Simulation summary

Q: What does rev-vdW-DF2 give for the band of the torsion of CH3 bonded to N (mixed with the skeletal bend at N bonded to two C and Hf; the 2nd highest in wavenumber of 3 such; one mode per cell) at the reacting site after the step SiMe2(NMe2)2 → SiMe2(NMe2)* + NMe2* on m-HfO2(-111) surface without adsorbates (A_cell = 1.3 nm²) (remark: not checked against measurements; the product may have lower forms)?
A: The out-of-plane IR intensity per cell is 0.0 km/mol.

Task: estimate the RPBE//r2SCAN+rVV10 result for the reaction O-SiH2(NEt2)* + H2O → O-SiH(NEt2)(OH)* + H2 (co-reactant's ligand exchange; following O-H* + SiH2(NEt2)2 → O-SiH2(NEt2)* + HNEt2; the grafted Si is bonded to one O of the surface) on α-cristobalite SiO2(101) with 4.9 single silanols per nm² (1.63 nm² cell) (remark: not checked against measurements).
Answer: E_ads before reaction (negative = bound) -0.33 eV, net energy change from isolated reactants to isolated products -0.76 eV, reaction energy from separated reactants to separated products at the most favorable site found -0.97 eV and reaction energy ΔE_r before product desorption, referenced to the separated reactants 0.07 eV

Task: estimate the LAK ΔSCF on r2SCAN geometries result for a Ga atom (with a share of the trapped electrons; neighbours O at 1.87, 1.88 and 1.91 Å; nearest metal Ga at 2.50 Å; 1.5 Å from the defect) at an O vacancy (charge 0; the missing O was bonded to 3 Ga; nearest metals Ga at 1.5 Å, Ga at 1.6 Å, Ga at 2.1 Å, Ga at 3.2 Å and Ga at 3.4 Å) in amorphous Ga2O3 (remark: not checked against measurements; a learned potential made the glass).
Answer: Ga 2p binding energy relative to the average for gallium in the defect-free film -0.60 eV

Q: What does r2SCAN+rVV10 give for the reaction Si-H + H2S → Si-SH + H2 of one molecule with one Si-H bond in amorphous H12Si108 (a-Si:H, 10 at.% H) (representative 1.49 Å Si–H bond, attacked Si with 1 H + 3 Si neighbours, leaving H with 1 Si) (remark: this method missed its lab check on reaction energies; a learned potential made the glass; some cells of the glass have a lower form)?
A: The reaction energy (relative to the gas-phase molecule and pristine glass, by-product in the gas phase, negative if exothermic) is 0.34 eV.

Task: estimate the TASK result for an O vacancy near the interface between amorphous SiO2 and monolayer MoS2, SiO2 on top (4.1 Å from interface 1 in a-SiO2, coordinated by 2 Si) (remark: one site in one model; includes a wider rearrangement of the stack; the same calculation in HSE06 missed its lab check).
Answer: spacing of the (q/q−1) and (q+1/q) charge transition levels, U_eff = ε(q/q−1) − ε(q+1/q), at q = +1 -2.30 eV

Q: What does ωB97M-V/SMD//B3LYP-D4 give for the aqueous cleavage of the Si-O bond of SiF3-OSi(OH)2F (a cluster model of SiO2) by water (helped by H3PO4) (3 further explicit waters, etchant at 1 mol/L, associative path) (remark: this method missed its lab check; rough, as its top isn't a saddle)?
A: The Gibbs free energy barrier at 25 °C (largest rise from the reactants or any preceding minimum, including off-path minima) is 39.0 kJ mol⁻¹.

Task: estimate the rev-vdW-DF2 result for BH2 adsorbed on a (110) molybdenum surface already carrying 2.3 acetylacetonate groups per square nanometer (1.75 nm² cell, acac: acetylacetonate) (remark: the layer rearranges into a higher form than its reference, and a lower one may exist; the layer has a lower arrangement that the search missed).
Answer: Bader net charge Q_ads -0.73 e, adsorption-induced work function shift Δφ -0.06 eV and ω_max of the adsorbate (harmonic) 2293 1/cm

Q: What does DFT (r2SCAN) give for In2O3 (Ia-3) with Bi on 3.12% of the In sites (9.5×10²⁰ cm⁻³) (periodic array of neutral dopants, site beside 6 O, at the undoped r2SCAN lattice, site symmetry -3, no spin-orbit coupling) (remark: not checked against measurements; another form is close in energy, and other methods may prefer it)?
A: The VBM shift upon doping, with host-core alignment is -0.026 eV, the Bloch character retained by the valence band edge is 97 % and the Bi-projected weight of the valence-band edge is 0.2 %.

Q: What does PBE0-D3(BJ)/SMD//B3LYP-D4 give for aqueous Si-Ge scission with F⁻ as the etching species (SiF3-Ge(SiH3)3 cluster for SiGe) (3 additional explicit waters, etchant concentration 1 mol/L, associative mechanism, alternative to the lowest-energy path located) (remark: this method missed its lab check; rough, as a constrained structure stands in for a saddle; ωB97M-V's barriers for Ge and SiGe are far above those from measured etch rates)?
A: The activation free energy at 25 °C (largest rise from the reactants or any earlier minimum) is 33.6 kJ mol⁻¹.

Task: estimate the DFT (r2SCAN) result for Si on As's site next to interstitial Li in zinc-blende GaAs (F-43m) (charge 0, C3v symmetry, local vibrational mode: the 4th highest of 4, shared by the defect's Si and Li).
Answer: harmonic vibrational wavenumber 346 1/cm, vibrational frequency in the harmonic approximation with lithium-6 rather than lithium-7 in the defect centre 359 1/cm and harmonic wavenumber for ²⁸Si → ³⁰Si isotopic substitution at the Si atom of the defect 343 1/cm

Task: estimate the ωB97M-V//r2SCAN+rVV10 result for dicobalt hexacarbonyl tert-butylacetylene adsorbed on bare GaN(10-10) (coverage 0.55 per nm², reacted: 1 of its Co on 1 Ga, 2 of its C on 1 N, 3 of its O on 1 Ga, rearranged, and in the adsorbate 1 C-C and 1 Co-C bonds formed) (remark: not checked against measurements; other products may be lower).
Answer: reaction energy for chemisorption from the gas, with reaction at the surface (negative = exothermic) -4.89 eV

Q: What does r2SCAN+rVV10 give for the band of the antisymmetric N-H stretch of hydrogen-bonded NH2 bonded to Si (one mode per cell) at the reacting site after the step N-H* + RuCp2 → N-Ru(C5H5)* + CpH on β-Si3N4(0001) with 6.0 NH2/nm² and 6.0 NH/nm² (A_cell = 1.5 nm²) (remark: such values missed their lab check in r2SCAN+rVV10; the product may have lower forms; rough for a hydrogen-bonded group)?
A: The ν_anh (Morse estimate) is 3405 1/cm.

Task: estimate the r2SCAN on HSE06 geometries result for a nitrogen–nitrogen defect pair (N_O–N_O) in ordered Hf0.5Zr0.5O2 (Pc) (polar orthorhombic phase, Hf and Zr in alternate (001) planes, charge +1, spin 1/2, on the O site with 1 Hf and 2 Zr at a mean 2.11 Å and the O site with 1 Hf and 2 Zr at a mean 2.11 Å, about C1 symmetry, nucleus: N with 1 N at 1.36 Å, 1 Zr at 2.06 Å and 1 Hf at 2.16 Å, part of the defect and with the most spin).
Answer: ¹⁴N quadrupole coupling constant e²qQ/h -4.38 MHz and Voronoi atomic spin population ρ 0.542 electrons

Q: What does hybrid DFT (HSE06) give for In on Si's site next to interstitial Co in diamond cubic Si (Fd-3m) (charge 0, spin 1, about C3v symmetry, nucleus: Si with 4 Si at 2.35 to 2.36 Å, 4.51 Å from the atom with the most spin, mean of 3 alike)?
A: The Voronoi atomic spin population ρ is 0.005 electrons, the s-projected spin magnetization within the atom's PAW sphere is 0.001 electrons and the p-projected spin magnetization within the atom's PAW sphere is 0.002 electrons.

Task: estimate the HSE06 on r2SCAN geometries result for an O atom (neighbours Ga at 1.85 Å (which has 4 O), Ga at 2.08 Å (5 O), In at 2.12 Å (5 O); 2.16 Å from the defect) at an O vacancy (charge +2; the missing O was bonded to 1 In and 3 Ga; nearest metals In at 2.0 Å, Ga at 2.3 Å, Ga at 2.3 Å, Ga at 2.6 Å and Ga at 3.4 Å) in amorphous indium gallium zinc oxide with an atomic ratio of In:Ga:Zn = 1:2:1 (remark: such values missed their lab check; a learned potential made the glass; includes a lasting rearrangement of the glass).
Answer: ¹⁷O quadrupole coupling constant (C_Q) 4.75 MHz and EFG tensor asymmetry 0.43

Task: estimate the optB86b-vdW result for monolayer boron phosphide on a polar monolayer of CuInP2Se6 (2×2 on 1×1 cells, the polar layer strained to fit, the polar layer's dipole towards boron phosphide, which lies on its side with the Cu) (remark: not checked against measurements).
Answer: ΔV (vacuum above minus vacuum below) 0.428 V

Task: estimate the r2SCAN+rVV10//rev-vdW-DF2 result for solid Fe(tBu-amd)2 (molecular crystal, space group Aea2, 2 formula units per primitive cell) (remark: the same calculation in rev-vdW-DF2 missed its lab check on differences between like compounds; melting and decomposition are ignored; a very soft mode may overstate the entropy and pressure).
Answer: decimal logarithm of the saturated vapour pressure in Pa at 100 °C 1.0

Q: What does optB88-vdW//rev-vdW-DF2 give for Si2H6 adsorbed on Si-terminated IrSi(011) (axes b < a < c) precovered with 4.4 PF3 per nm² (1.57 nm² cell) (remark: the same calculation in rev-vdW-DF2 missed its lab check on clean surfaces)?
A: The adsorption energy (negative values indicate binding) is -0.48 eV.

Task: estimate the LAK on r2SCAN geometries result for a Zn atom (bonded to 4 O; 3.15 Å from the defect) at an O vacancy (charge +2; the missing O was bonded to 1 In and 2 Ga; nearest metals In at 2.2 Å, Ga at 2.4 Å, Ga at 2.8 Å, Ga at 2.9 Å and Zn at 3.0 Å) in amorphous indium gallium zinc oxide with an atomic ratio of In:Ga:Zn = 1:3:2 (remark: such values missed their lab check; a learned potential made the glass).
Answer: nuclear quadrupole coupling constant C_Q of ⁶⁷Zn 14.6 MHz

Q: What does hybrid DFT (HSE06) give for a vanadium dopant on an aluminum site in YAl3N4 (Cm) (ordered-alloy cell, site 2a, N coordination number 4, mean interatomic distance to these N atoms 1.95 Å)?
A: The d_min(V–N), q = -1 is 2.02 Å and the off-center displacement of V (charge state -1) is 0.10 Å.

Task: estimate the RPBE result for the P–vacancy complex in Ni (Fm-3m) (ferromagnetic, P with 12 Ni neighbors, vacancy formation included, P referenced to gas-phase P2) (remark: not checked against measurements).
Answer: energy of solution ΔE_sol (ZPE not included) -1.50 eV and ZPE-corrected solution energy -1.49 eV

Q: What does DFT (r2SCAN) give for a lanthanum–carbon defect pair (La_Al–C_Al) in alpha-Al2O3 (R-3c) (lowest-energy configuration for each charge state) (remark: the supercell may bias an open shell's anisotropy; not checked against measurements)?
A: The lowest eigenvalue of the elastic dipole tensor in charge state 0 (positive for lattice expansion) is 18.4 eV, the second-largest principal component of the elastic dipole tensor for charge state 0 (positive if the defect expands the lattice) is 31.1 eV and the elastic dipole tensor, max. principal value (q = 0, > 0 for expansion) is 48.0 eV.

Task: estimate the LAK ΔSCF on r2SCAN geometries result for an O atom (neighbours Ga at 1.84 Å (which has 4 O), In at 2.12 Å (5 O), In at 2.16 Å (5 O); 3.27 Å from the defect) at an O vacancy with one H 3.4 Å away (charge -1; as H on metal; the missing O was bonded to 3 In and 1 Ga; the metals nearest to the vacant site are Ga at 1.5 Å, Zn at 1.9 Å, Ga at 2.2 Å, Zn at 3.2 Å and Ga at 3.3 Å) in non-crystalline InGaZnO4 (remark: not checked against measurements; a learned potential made the glass; metals trap two of the electrons, and in HSE06 such forms are almost never as stable as charge +1; without the cell's charged background, about 0.2 eV higher per unit of positive charge).
Answer: O 1s binding energy relative to the average for oxygen in the defect-free film -0.05 eV

Task: estimate the r2SCAN with a full core hole result for an O atom (of a hydroxyl; neighbours Zn at 2.01 Å (which has 4 O), Zn at 2.01 Å (5 O), Zn at 2.04 Å (4 O); H at 0.971 Å; 0.97 Å from the defect) at interstitial H (charge +1; as a hydroxyl; nearest metals Zn at 2.2 Å, Zn at 2.3 Å, Zn at 2.5 Å, Zn at 2.7 Å and Zn at 2.7 Å) in amorphous In-Zn-O with In:Zn = 1:3 (remark: such values missed their lab check; a learned potential made the glass).
Answer: oxygen K-edge absorption threshold shift ΔE relative to the same atom in the absence of the defect 1.68 eV and E_centroid(with defect) − E_centroid(without defect) for the same atom's O K-edge absorption 0.80 eV